r2SCAN+rVV10 run on N-for-O substitution at the (010)-plane 180° ferroelectric domain wall in o-phase (Pca2_1) Hf0.5Zr0.5O2, polar layers in register with no change of tetragonal pattern, alternating cation planes normal to c, defect with q = -1 at (0.25, 0.25, 0.25) referred to the non-polar parent cell, O site in 4-fold coordination, domain boundary area of 53 Å² per defect finished: shortest nitrogen bond at the most stable domain-wall position = 2.09 angstrom, q_Bader(N) at the most stable domain-wall site = -1.70 e, smallest N bond length, lower-energy domain = 2.09 angstrom, Bader partial charge of the nitrogen atom in its preferred domain = -1.70 e